First-principles data

At the optPBE-vdW level, fluorine substituting for chlorine (F_Cl) (2-fold site) in K2NaIrCl6 (I4/m) (site fraction 1/18) (remark: doubtful: it includes the strain energy of another functional's geometry) shows an energy of substitution of -1.23 eV.
According to rVV10, Y substituting for Hf in Hf2TiSe4Te2 (C2/m) (1 in 6) has an energy of substitution of -0.62 eV.
At the vdW-DF-C09 level, nitrogen substituting for sulfur (N_S) (3-fold site) in Hf5S8 (R-3m) (site fraction 1/16) (remark: doubtful: it includes the strain energy of another functional's geometry) shows an energy of substitution of 0.35 eV.
According to r2SCAN, tantalum substituting for scandium (Ta_Sc) in ScGaAl (P-6m2) (site fraction 1/12) (remark: doubtful) has an energy of substitution of 1.77 eV.
According to PBEsol, Gd substituting for Sc in wolframite-type ScTaO4 (P2/c) (1 in 4) has an energy of substitution of 0.23 eV.
At the r2SCAN-L level, mercury substituting for gold (Hg_Au) (next to 4 In and 4 Sb) in Au3In3BiSb2 (P3m1) (site fraction 1/12) (remark: doubtful: it includes the strain energy of another functional's geometry) shows an energy of substitution of 0.72 eV.
According to r2SCAN, silicon substituting for antimony (Si_Sb) (4-fold site) in Sr2Ag4BiSb3 (C222) (site fraction 1/9) (remark: doubtful) has an energy of substitution of 0.89 eV.
According to LDA, zinc substituting for gallium (Zn_Ga) in D019 PuGa3 (site fraction 1/18) (remark: not the ground state; doubtful: it includes the strain energy of another functional's geometry) has an energy of substitution of 0.55 eV.
According to r2SCAN, aluminum substituting for gallium (Al_Ga) (12-fold site) in Zr3IrGa5 (P31m) (site fraction 1/15) has an energy of substitution of -0.33 eV.
According to r2SCAN, calcium substituting for zinc (Ca_Zn) in kesterite-type Cu2ZnGeTe4 (site fraction 1/4) has an energy of substitution of -1.28 eV.
At the PBEsol level, gold substituting for zinc (Au_Zn) in Y2Pd4ZnSi3 (P-4m2) (site fraction 1/4) shows an energy of substitution of 0.74 eV.
According to HSE06, vanadium substituting for ruthenium in Heusler NbRu2Al (site fraction 1/16) has an energy of substitution of 1.08 eV.
According to LDA, As substituting for N (3-fold site) in HgCN2 (P21/c) (1 in 16) (remark: doubtful: it includes the strain energy of another functional's geometry) has an energy of substitution of 0.97 eV.
According to r2SCAN, germanium substituting for phosphorus (Ge_P) (site 1 of 2) in Ga3PAsSb (P3m1) (site fraction 1/8) has an energy of substitution of 0.82 eV.
At the r2SCAN level, zirconium substituting for gallium (Zr_Ga) in β-gallium nitride (site fraction 1/16) (remark: doubtful) shows an energy of substitution of 0.05 eV.
According to optB88-vdW, Pd substituting for Ti in TiAl2 (I41/amd) (1 in 8) (remark: doubtful: it includes the strain energy of another functional's geometry) has an energy of substitution of 0.23 eV.
According to PET-OMat-S (machine-learned potential), antimony substituting for tellurium (Sb_Te) (site 2 of 4) in a sheet of TaMoTe4 (site fraction 1/24) has an energy of substitution of 0.93 eV.
According to HSE06, lanthanum substituting for yttrium (La_Y) in y-yttrium disilicate (site fraction 1/8) has an energy of substitution of 0.38 eV.
According to PBEsol, calcium substituting for sodium (Ca_Na) in double perovskite Cs2NaYbCl6 (site fraction 1/4) (remark: doubtful) has an energy of substitution of -4.00 eV.
According to r2SCAN+D3(BJ), P substituting for S (site 2 of 3) in TaSnS3Se (P3m1) (1 in 12) (remark: doubtful) has an energy of substitution of 2.04 eV.
At the r2SCAN+D3(BJ)-ATM level, vanadium substituting for tellurium (site 1 of 2) in YAgTe2O8 (I-4) (site fraction 1/8) (remark: doubtful) shows an energy of substitution of -4.55 eV.
According to PBEsol, chromium substituting for cadmium (Cr_Cd) in cadmium diarsenide (I4_122) (site fraction 1/16) has an energy of substitution of 1.54 eV.
At the LDA level, tin substituting for arsenic (Sn_As) in CuGa2AsSe2 (I-4m2) (site fraction 1/9) (remark: doubtful: it includes the strain energy of another functional's geometry) shows an energy of substitution of 1.44 eV.
According to PBEsol, sodium substituting for tin (Na_Sn) in strontium orthostannate (P4_2/ncm) (site fraction 1/4) has an energy of substitution of 6.85 eV.
According to HSE06, palladium substituting for platinum (Pd_Pt) (site 1 of 2) in Ti6Pt7Al16 (Fm-3m) (site fraction 1/7) has an energy of substitution of 0.79 eV.
According to HSE06, selenium substituting for phosphorus (Se_P) (site 3 of 7) in Ga6Al2NP7 (R3m) (site fraction 1/21) has an energy of substitution of 0.51 eV.
According to r2SCAN, Na substituting for Au in A15 Ta3Au (Pm-3n) (1 in 8) has an energy of substitution of 3.93 eV.
At the PBEsol level, arsenic substituting for oxygen (As_O) in double perovskite strontium aluminum tantalate (Fm-3m) (site fraction 1/24) shows an energy of substitution of 9.69 eV.
At the MACE-MPA-0 (machine-learned potential) level, tin substituting for aluminum (Sn_Al) (4-fold site) in SrAl (Cmcm) (site fraction 1/16) shows an energy of substitution of -0.74 eV.
According to r2SCAN+rVV10, silver substituting for copper (Ag_Cu) in Hf3Cu2Zn3 (P-62m) (site fraction 1/6) has an energy of substitution of 0.85 eV.
At the r2SCAN level, sodium substituting for strontium (Na_Sr) (site 3 of 3) in δ-strontium metasilicate (site fraction 1/6) shows an energy of substitution of 5.38 eV.
According to rVV10, cadmium substituting for bismuth (Cd_Bi) (site 1 of 2) in Bi2InSb3Te9 (P3m1) (site fraction 1/6) has an energy of substitution of 0.29 eV.